Computed values

## clean Ge(001) 2×1, reaction GeH4(g) → GeH3* + H* (dissociative adsorption; GeH3 goes to the P atom and H to the Ge atom) at the two atoms of one dimer (bare Ge and bare P), surface cell area 2.56 nm²
RPBE//r2SCAN+rVV10 results
remark: not checked against measurements
adsorption energy before reaction (negative if bound): 0.01 eV
reaction energy (from the separated reactants to the product): -0.77 eV

## dimerized Si(100)-(2×1) slab bearing one OH per dimer along one side of the row and one H per dimer along the other, reaction OH* + aniline → NHPh* + H2O, 1.18 nm² surface unit cell
r2SCAN+rVV10 results
length of the new Si-N bond in the product: 1.76 Å

## amorphous Al2O3 with 7.2 F per nm², surface Al atom (bonded to 2 F and 2 O, and to Cl of the adsorbate; 0.1 Å below the adsorbate-free surface's top heavy atom) beside intact adsorbed BCl3, coverage 0.90 per nm²
r2SCAN+rVV10 results
remark: one small patch, and a learned potential made the glass; the surface is metastable, as it has a lower form; partly dissociated, with a bond stretched by over 18%; at best metastable, as a reacted form is lower; a bond of the surface opens
shortest bond length Al-F: 1.65 Å
longest bond length Al-F: 1.85 Å
shortest bond length Al-O: 1.77 Å
longest bond length Al-O: 1.84 Å
bond length Al-Cl (to the adsorbate): 2.59 Å

## gas-phase reaction HN(CH3)2 + cyclo[CH2SiH2CH2SiH2] → CH3N(CH3)SiH2CH2SiH2CH3, second reactant: a molecular model of a carbosilane ring of two Si; surface modeled: a low-k organosilicate
transition-state theory with Eckart tunneling on PBE0-D3(BJ)//ωB97X-D3(BJ) results
remark: not checked against measurements
log10 of the rate constant in cm³ molecule⁻¹ s⁻¹ (100 °C, high-pressure limit): -27.9
log10 of the rate constant in cm³ molecule⁻¹ s⁻¹ (200 °C, high-pressure limit): -25.1
log10 of the rate constant in cm³ molecule⁻¹ s⁻¹ (300 °C, high-pressure limit): -23.2
log10 of the rate constant in cm³ molecule⁻¹ s⁻¹ (400 °C, high-pressure limit): -21.9